r2SCAN meta-GGA predicts that VCoSi (P6̄2m) has a density of states within about 0.2 eV of the Fermi level of 0.751 states/eV per atom, a spin polarisation near the Fermi level of 15.79 % and a largest spin moment on one atom of 0.740 μB. AM05 predicts that AgScInAl (Pmmm) (lattice parameters set to MgScInAl values) has a density of states within about 0.2 eV of the Fermi level of 0.570 states/eV per atom and a mean Fermi velocity of 5.889 10⁵ m/s. r2SCAN meta-GGA predicts that SrY4Se5 (R-3m) (+1.5% shear strain between [0001] and [1-100]) has a density of states within about 0.2 eV of the Fermi level of 0.378 states/eV per atom, an energy relative to the unstrained cell of 1.056 meV/atom and a shear stress of 0.901 GPa. rev-vdW-DF2 gives ScBN2 (C2/m) a density of states within about 0.2 eV of the Fermi level of 0.115 states/eV per atom. DFT (PBEsol) predicts that Ag₉Li (P4/m) has a density of states within about 0.2 eV of the Fermi level of 0.265 states/eV per atom. mBEEF gives Ta₂Nb₃ (I4/mmm) (lattice parameters set to Ta₂Mo₃ values) a density of states within about 0.2 eV of the Fermi level of 1.286 states/eV per atom. DFT (PBEsol) predicts that Fe5GaSi2 (I4/mmm) has a density of states within about 0.2 eV of the Fermi level of 0.463 states/eV per atom, a spin polarisation near the Fermi level of 29.00 %, a largest spin moment on one atom of 2.289 μB, a magnetocrystalline anisotropy (positive for an easy axis) of -0.006 meV/atom, a magnetocrystalline anisotropy per volume (positive for an easy axis) of -0.088 MJ/m³ and an orbital moment of the most magnetic element of 0.008 μB. r2SCAN meta-GGA predicts that Au₄Ag₂Li₃ (C2/m) (lattice parameters set to Au₄Cu₂Li₃ values) has a density of states within about 0.2 eV of the Fermi level of 0.225 states/eV per atom. r2SCAN meta-GGA gives Ti₃MoSi₄ (Pm) a density of states within about 0.2 eV of the Fermi level of 0.535 states/eV per atom. v2-sregTM gives TaCuAl (Imma) a density of states within about 0.2 eV of the Fermi level of 0.521 states/eV per atom. HSE06 hybrid DFT predicts that NbGe₂ (I4/mmm) ((001) biaxial strain, ε∥ = +1.5%, ε⊥ = 0) has a density of states within about 0.2 eV of the Fermi level of 0.264 states/eV per atom, a mean Fermi velocity of 8.261 10⁵ m/s, an energy relative to the unstrained cell of 8.280 meV/atom and a mean in-plane stress, positive in tension of 5.467 GPa. HSE06 hybrid DFT gives La₂Ru₃CoGa₄ (P4̄m2) a density of states within about 0.2 eV of the Fermi level of 0.369 states/eV per atom. r2SCAN meta-GGA gives Rh₂NiAl₄ (R3̄m) ((0001) in-plane biaxial strain of -1.5%) a density of states within about 0.2 eV of the Fermi level of 0.253 states/eV per atom, an energy relative to the unstrained cell of 6.296 meV/atom and a mean in-plane stress, positive in tension of -4.857 GPa. r2SCAN meta-GGA predicts that Mo2AlN (P63/mmc) has a density of states within about 0.2 eV of the Fermi level of 0.694 states/eV per atom. DFT (PBEsol) gives BaPt₃Cu₂ (P6/mmm) a density of states within about 0.2 eV of the Fermi level of 0.532 states/eV per atom. r2SCAN meta-GGA gives HfNiAl (P-62m) (-1.2% uniaxial strain along [1-100]) a density of states within about 0.2 eV of the Fermi level of 0.401 states/eV per atom and a uniaxial stress, positive in tension of -1.131 GPa. OFR2 gives MgCo₂Zn₃Si₂ (P3m1) a density of states within about 0.2 eV of the Fermi level of 0.254 states/eV per atom. r2SCAN meta-GGA predicts that Zn₂SnSiBi₄ (I4̄) has a density of states within about 0.2 eV of the Fermi level of 0.041 states/eV per atom. rSCAN gives VAu (P4/mmm) a density of states within about 0.2 eV of the Fermi level of 1.234 states/eV per atom and a mean Fermi velocity of 3.488 10⁵ m/s. rev-vdW-DF2 predicts that Sn₂ZrS₃Te₃ (P3m1) (ε_[112̄0] = +0.8%, uniaxial) has a density of states within about 0.2 eV of the Fermi level of 0.338 states/eV per atom, an energy relative to the unstrained cell of 0.242 meV/atom and a uniaxial stress, positive in tension of 0.446 GPa. SG4 predicts that ScWMo₄ (C2/m) (ε_[001] = +2%, uniaxial) has a density of states within about 0.2 eV of the Fermi level of 0.709 states/eV per atom. r2SCAN meta-GGA predicts that Ta₂Ir (I4/mmm) (ε_[001] = +2%, uniaxial) has a density of states within about 0.2 eV of the Fermi level of 0.895 states/eV per atom, a mean Fermi velocity of 4.062 10⁵ m/s, an energy relative to the unstrained cell of 4.750 meV/atom and a uniaxial stress, positive in tension of 4.831 GPa. vdW-DF gives TiSnS₂Se₂ (C2/m) a density of states within about 0.2 eV of the Fermi level of 0.226 states/eV per atom. r2SCAN meta-GGA gives LaAu₂ZnPb (P4/nmm) a density of states within about 0.2 eV of the Fermi level of 0.280 states/eV per atom.